Simulation summary

Crystal & System & Theory & Remark & E$_{a}$ from the adsorbed state [eV] & Transition-state energy relative to the separated reactants [eV] & Activation energy of the reverse reaction starting from the adsorbed products [eV] \\
\hline
silanol-terminated SiO$_{2}$(101) in the α-cristobalite structure, α$_{OH}$ = 4.9 OH/nm² (single silanols only) & reaction O-SiMe2(NMe2)* + H2 → O-SiHMe2* + HNMe2 (co-reactant's ligand exchange; following O-H* + SiMe2(NMe2)2 → O-SiMe2(NMe2)* + HNMe2; the grafted Si is bonded to one O of the surface), 1.63 nm² surface cell & HSE06-D3(BJ)//r2SCAN+rVV10 & r2SCAN+rVV10 missed its lab check on barriers & 2.05 & 1.96 & 1.35 \\